Calculated properties

amorphous InGaZnO4 of low density (4.75 g/cm³), O atom (bonded to 2 Ga and 1 Zn; 2.56 Å from the defect) at an O vacancy holding two H (charge 0; as two H on metals; the missing O was bonded to 2 In, 1 Ga and 1 Zn; nearest metals In at 2.0 Å, Ga at 2.3 Å, Zn at 2.6 Å, In at 2.6 Å and Zn at 3.5 Å)
functional: LAK on r2SCAN geometries
remark: such values missed their lab check; a learned potential made the glass; includes a lasting rearrangement of the glass
C_Q(¹⁷O): 4.65 MHz

MeOH adsorbed on β-Si3N4(0001) with 6.0 Si-H and 6.0 NH per nm², coverage 0.67 × 10¹⁴ cm⁻², molecular state
functional: HSE06-D3//r2SCAN+rVV10
remark: not checked against measurements
binding energy to the surface (negative if bound): -0.50 eV

mono-H-terminated Ge(110), one H per top-layer Ge, etch step (*Ge)(*GeH)2GeCl + Cl2(g) → (*GeH)2GeCl2 + *GeCl (Cl2 breaking the Ge-Ge back bond), A = 1.36 nm² per surface cell
functional: r2SCAN+rVV10
remark: not checked against measurements
energy change from the separated reactants to the product: -2.19 eV

zinc-blende Si<sub>0.5</sub>Ge<sub>0.5</sub>, defect pair of a substitutional P impurity at the Si site and a Ge monovacancy, ordered alloy, total magnetic moment 0 μB for q = -1 and 1 μB for q = -2
functional: HSE06
remark: the same atoms are lower as another defect; such energies were too low in their lab check
vertical photoionization energy for electron emission from charge state -2: 0.20 eV
vertical photoluminescence energy for hole capture at charge -2: 0.89 eV

the reaction MoCp(CO)2(NO)* → Mo(cyclo[CCHCHCHCH])(CO)2(NO)* + H* on Mo(110) precovered with 9.1 CO per nm², 1.75 nm² cell
functional: RPBE//rev-vdW-DF2
remark: the barrier may be too high, as the path starts above the reactants' lowest state; the layer rearranges into a higher form than its reference, and a lower one may exist; any barrier to entering the layer is left out
E<sub>TS</sub> − E(gas-phase reactant): 1.97 eV

non-crystalline In–Ga–Zn oxide with [In]:[Ga]:[Zn] = 2:1:1, 18 Zn atoms, undefected host, quenched structure no. 8
functional: HSE06 on r2SCAN geometries
remark: such values missed their lab check; a learned potential made the glass
mean absolute ⁶⁷Zn NQCC (C_Q) over all Zn nuclei: 22.8 MHz
⟨abs(C_Q)⟩ of ⁶⁷Zn over the 14 sites with 4 Zn–O bonds each: 23.0 MHz
⟨abs(C_Q)⟩ of ⁶⁷Zn over the 3 sites with 5 Zn–O bonds each: 26.4 MHz

the gas-phase protolysis Mo((CH3)3CN)2Cl2 + HI → Mo((CH3)3CN)2ClI + HCl
functional: PBE0-D3(BJ)//ωB97X-D3(BJ)
remark: the same calculation in ωB97M-V missed its lab check on activation energies
enthalpic barrier at 298 K from infinitely separated reactants along the singlet reaction path: 17.7 kJ/mol

rhombohedral Bi2Se3 [R-3m], interstitial Cl, with the pure elements as reservoirs
functional: HSE06
remark: a lower state may be missing; not checked against measurements
formation energy (E<sub>F</sub> = E<sub>g</sub>/2): 0.73 eV
preferred defect charge q with the electron chemical potential at mid-gap: 1 e
ΔE<sub>f</sub>(q = +1) with the Fermi energy at the VBM: 0.32 eV

hydroxylated monoclinic ZrO2(-111), with 2.3 terminal OH, 2.3 bridging OH and 2.3 H2O per nm², etch step *Zr + *OH + HCl(g) + H2O(g) → *Zr-Cl + H2O(g) + H2O(g) (HCl turning OH into H2O, with H2O as the proton's relay), 1.33 nm² cell
functional: r2SCAN+rVV10
newly formed Zr–Cl bond distance in the product state: 2.60 Å

single indium vacancy near the interface of fully strained In<sub>0.5</sub>Ga<sub>0.5</sub>As on (001)-oriented InP, 6.7-Å depth into InP relative to interface 1, bonded to 4 P atoms
functional: TASK
remark: one site in one model; one charge is only metastable; the defect moves or rebonds away from this site; the same calculation in HSE06 missed its lab check
(+3/+2) charge transition level above the VBM of In<sub>0.5</sub>Ga<sub>0.5</sub>As: -0.01 eV
(+3/+1) charge transition level above the VBM of In<sub>0.5</sub>Ga<sub>0.5</sub>As: -0.33 eV
(+2/+1) charge transition level above the VBM of In<sub>0.5</sub>Ga<sub>0.5</sub>As: -0.64 eV

MgO [Fm-3m, no. 225], substitutional C impurity at the O site, total spin moment of 1 μB in the +3 charge state and 2 μB in the +2 charge state, with a metastable structure in the +3 charge state
functional: r2SCAN
remark: it has rearranged away from the named sites; one charge is never the lowest (negative U); one vibration describes it poorly; such values missed their lab check
accepting-mode phonon energy ħΩ for charge state +3, along the +3/+2 configuration coordinate: 23 meV
Huang–Rhys factor in charge state +2, starting from the geometry of charge state +3: 69
accepting-mode phonon energy ħΩ for charge state +2, along the +3/+2 configuration coordinate: 30 meV
emission FWHM at 0 K for electron capture in charge state +3: 0.59 eV

TaI<sub>5</sub>* dissociation to TaI<sub>4</sub>* + I* over Si-precovered, Si-terminated TaSi<sub>2</sub>(10-12) (11.8 adatoms/nm²), lateral cell area: 1.53 nm²
functional: harmonic transition-state theory on r2SCAN+rVV10//rev-vdW-DF2
remark: the same calculation in rev-vdW-DF2 missed its lab check on clean surfaces' barriers; the saddle has no imaginary mode on a rigid slab; may be too fast, as any rise to the separated fragments isn't counted
log10 of the probability of reaction per surface impingement from the gas at 300 °C: 0.0

non-crystalline In–Ga–Zn oxide with [In]:[Ga]:[Zn] = 3:2:1, O atom (neighbours Ga at 1.88 Å (which has 4 O), Zn at 2.07 Å (4 O), In at 2.10 Å (4 O), Zn at 2.49 Å (5 O); 2.48 Å from the defect) at an O vacancy (charge +2; the missing O was bonded to 1 In, 1 Ga and 2 Zn; nearest metals In at 2.2 Å, Zn at 2.3 Å, Ga at 2.5 Å, Zn at 2.6 Å and In at 3.6 Å)
functional: LAK ΔSCF on r2SCAN geometries
remark: not checked against measurements; a learned potential made the glass; includes a lasting rearrangement of the glass; without the cell's charged background, about 0.2 eV higher per unit of positive charge
O 1s BE shift vs. mean O BE of the defect-free film: 1.09 eV

near-interface In_As in the HfO<sub>2</sub>/In-terminated InAs(001) system, 1.1 Å into the InAs from interface 2, the lower cation-terminated (001) face of InAs against HfO2, at a site bonded to 4 In
functional: HSE06
remark: one site in one model; this method missed its lab check
isotropic 115In hyperfine splitting constant of the atom bearing the most spin density, in the +3 charge state: 5471.1 MHz

gaseous Mg(NH2)(NHtBu), name: amido(tert-butylamido)magnesium
functional: ωB97M-V//ωB97X-D3(BJ)
ΔE<sub>relax</sub> (cation, neutral geometry → cation geometry): -0.26 eV

Ru<sub>2</sub>Al<sub>3</sub> [I4/mmm, no. 139], freestanding NW (wire axis ∥ [110], D = 0.63 nm), longitudinal transport at 300 K, one 10-atom Al<sub>6</sub>Ru<sub>4</sub> unit per period
functional: RPBE on rescaled r2SCAN geometries
remark: not checked against measurements
ballistic conductance at E − E<sub>F</sub> = -0.2 eV: 4.78 G₀
ballistic conductance at E − E<sub>F</sub> = -0.1 eV: 4.09 G₀
ballistic conductance at E − E<sub>F</sub> = +0.1 eV: 4.70 G₀
ballistic conductance at E − E<sub>F</sub> = +0.2 eV: 5.66 G₀

zinc-blende InP [F-43m, no. 216], defect pair of a substitutional O impurity at the P site and a substitutional Si impurity at the In site, charge +1, spin 1/2, about Cs symmetry, nucleus: In with 4 P at 2.55 to 2.58 Å, 4.17 Å from the atom with the most spin, mean of 2 alike
functional: PBEsol on HSE06 geometries
remark: this charge is never the stable one; the isotropic part lacks core polarization
isotropic hyperfine coupling constant a<sub>iso</sub> for ¹¹⁵In: 50.2 MHz
axial component of the ¹¹⁵In hyperfine tensor, (A∥ − a<sub>iso</sub>)/2: 3.24 MHz

diamond (C), O at a substitutional site, N↑ − N↓ equivalent to 0 μB at q = 0 and 1 μB at q = -1
functional: HISS
remark: the spin is unsure; may be a broken-symmetry spin state; this method missed its lab check
ε(0/-) − E<sub>v</sub>: 4.69 eV
E<sub>c</sub> − ε(0/-): 1.33 eV
measured: C60 (Fm-3m): defect level below the conduction band 0.3 eV (film, for O, acceptor-like recombination centre)

non-crystalline In-Ga oxide of metal composition In:Ga = 1:2, O atom (neighbours Ga at 1.88 Å (which has 5 O), Ga at 2.01 Å (6 O), In at 2.17 Å (6 O), In at 2.34 Å (6 O); 2.69 Å from the defect) at an O vacancy (charge +2; the missing O was bonded to 1 In and 2 Ga; nearest metals Ga at 2.1 Å, In at 2.1 Å, Ga at 2.2 Å, Ga at 2.6 Å and Ga at 3.4 Å)
functional: r2SCAN with a full core hole
remark: such values missed their lab check; a learned potential made the glass
ΔE<sub>onset</sub> (O K-edge XAS, relative to the same atom without the defect): 0.03 eV
O K-edge absorption centroid shift relative to the same atom without the defect: -0.37 eV

alpha-quartz SiO<sub>2</sub> [P3<sub>2</sub>21, no. 154], Na interstitial, charge +1, C1 but nearly C2 symmetry, atom: the defect's Na, with 6 O as neighbours
functional: r2SCAN
on-site force constant along the stiffest axis (all other atoms fixed): 13.5 eV/Å²
middle eigenvalue of the on-site force-constant matrix with all other atoms held fixed: 2.51 eV/Å²
smallest eigenvalue of the on-site force-constant matrix with all other atoms held fixed: 1.91 eV/Å²

non-crystalline In-Ga oxide of metal composition In:Ga = 2:1, hydroxyl's H at interstitial H (charge -1; with two electrons trapped on metals)
functional: r2SCAN
remark: such values missed their lab check, which had only other elements; a learned potential made the glass; most sites may ionize in a larger cell; some sites aren't minima in HSE06; some sites include a lasting rearrangement of the glass; most sites are probably less stable than at charge +1
mean abs(C_Q) for ²H over 33 sites: 0.241 MHz
²H nuclear quadrupole coupling constant C_Q (absolute value, minimum over 33 sites): 0.156 MHz
maximum magnitude of the ²H quadrupolar coupling constant C_Q over 33 sites: 0.296 MHz
SD (1σ) of abs(C_Q) for ²H over 33 sites: 0.041 MHz
mean absolute value of C_Q(H-2) over the 5 sites where its O neighbour is bonded to 2 In: 0.271 MHz
average absolute value of C_Q(²H) across the 10 O–H sites whose O has 2 In and 1 Ga bonded neighbors: 0.232 MHz

reaction HCOOH* → HCO* + OH* on Ru(10-15) precovered with 1.8 PhEt per nm², 1.69 nm² cell, PhEt: ethylbenzene
functional: rev-vdW-DF2
remark: this method missed its lab check on clean surfaces' barriers; the clean surface's cell may differ in width
TS energy shift, covered minus clean surface, gas-referenced: -0.08 eV

H<sub>2</sub>O on (111)-oriented rhodium with a preadsorbed MeCp density of 1.9 × 10¹⁴ cm⁻², lateral cell area: 1.57 nm²
functional: rev-vdW-DF2
r<sub>max</sub>(O–H), adsorbate-internal bonds: 0.99 Å

wurtzite AlN with In on 16.7% of the cation sites and La on 16.7% of the cation sites, stress-free, one quasi-random Al32In8La8N48 cell, uniform polarization reversal through the layered hexagonal structure
functional: r2SCAN+rVV10
anion switching displacement relative to the cations (mean): 1.249 Å
average dynamical charge per anion along the switching path: -2.96 e